1. AgGe$_{3}$S$_{8}$F$_{48}$ (space group No. 12): r2SCAN+rVV10 (remark: the magnetic order is undecided) net magnetic moment 0.02 μB per atom
2. AgHg$_{2}$BSe$_{4}$ (space group No. 121): r2SCAN+rVV10 net magnetic moment 0.00 μB per atom
3. Hf$_{2}$GeSb$_{3}$ (space group No. 115): r2SCAN+rVV10 net magnetic moment 0.00 μB per atom
4. C$_{4}$P$_{2}$F$_{12}$ (space group No. 14): r2SCAN+rVV10 net magnetic moment 0.00 μB per atom
5. NiZnBi (space group No. 216): r2SCAN meta-GGA net magnetic moment 0.00 μB per atom
6. tetragonal LiInO$_{2}$: HSE06 hybrid DFT net magnetic moment 0.00 μB per atom
7. MgTi(PO$_{4}$)$_{2}$ (space group No. 26): r2SCAN+U net magnetic moment 0.00 μB per atom
8. Ga$_{8}$RhTa$_{7}$F$_{48}$ (space group No. 1): r2SCAN meta-GGA net magnetic moment 0.00 μB per atom
9. Cu$_{2}$SnBr$_{6}$ (space group No. 148): r2SCAN+rVV10 net magnetic moment 0.00 μB per atom
10. SbSiTe3 (space group #162): HSE06 hybrid DFT net magnetic moment 0.00 μB per atom
11. FeTeSe (space group No. 198): r2SCAN meta-GGA net magnetic moment 0.00 μB per atom
12. Ba6Zn2O (space group P21/c): r2SCAN+rVV10 (remark: the magnetic order is undecided) net magnetic moment 0.04 μB per atom
13. Fe2SiO4 (space group Pnma): r2SCAN+U net magnetic moment 0.00 μB per atom
14. ordered Hf$_{0.8}$Ti$_{0.2}$C (space group No. 87): r2SCAN meta-GGA net magnetic moment 0.00 μB per atom
15. HfZr$_{2}$Al$_{4}$C$_{6}$ (space group No. 166): r2SCAN meta-GGA net magnetic moment 0.00 μB per atom
16. Ti$_{5}$CO$_{2}$N$_{2}$ (space group No. 166): r2SCAN meta-GGA (remark: the magnetic order is undecided) net magnetic moment 0.00 μB per atom
17. InGa2AlO6 (space group P-1): r2SCAN meta-GGA net magnetic moment 0.00 μB per atom
18. A-site-ordered perovskite NaCu$_{3}$Ru$_{4}$O$_{12}$: r2SCAN meta-GGA net magnetic moment 0.30 μB per atom
19. Mg$_{2}$BN$_{2}$Br (space group No. 15): r2SCAN meta-GGA net magnetic moment 0.00 μB per atom
20. Dy$_{2}$CuGe$_{4}$O$_{12}$ (space group No. 2): r2SCAN meta-GGA (remark: 4f moments left out; the magnetic order is undecided) net magnetic moment 0.05 μB per atom
21. GdFe$_{2}$Ge$_{2}$ (space group No. 139): r2SCAN meta-GGA (remark: the magnetic order is undecided) net magnetic moment 2.47 μB per atom
22. KCuSe (space group No. 194): r2SCAN+rVV10 net magnetic moment 0.00 μB per atom
23. vacancy-ordered double perovskite Cs$_{2}$HfBr$_{6}$ (space group No. 225): r2SCAN meta-GGA net magnetic moment 0.00 μB per atom
24. CaB2C6 (space group Cmcm): r2SCAN meta-GGA net magnetic moment 0.00 μB per atom